Simulation summary

When W₃V (Cmmm, No. 65) is calculated with GGA-PBEsol, the volume is 15.0 Å³/atom.
We ran HSEsol on AlBO3 (R-3c) (on the lattice of ScBO3) and found that its calculated smallest direct gap is 5.580 eV.
When PbHfSr₂O₆ (Pmm2, No. 25) is calculated with SCAN (remark: doubtful: it includes the strain energy of another functional's geometry), the formation energy is -2.78 eV/atom.
When IrWO₄ (Cmmm, No. 65) (-2.4% uniaxial strain along [010]) is calculated with PET-OMat-S (machine-learned potential), the volume is 11.3 Å³/atom.